DFT results

Q: What does HSE06 + transition-state theory with r²SCAN prefactors give for an O vacancy in amorphous In-Ga oxide (In:Ga = 1:2) (180-atom sample no. 6) (remark: a learned potential made the glass; not checked against measurements; corrected for the glass's own relaxation)?
A: The Ea(D) of the defect (q = +2, 100–400 °C) is 1.59 eV and the log10 D0 (cm²/s), q = +2, 100–400 °C is -0.7.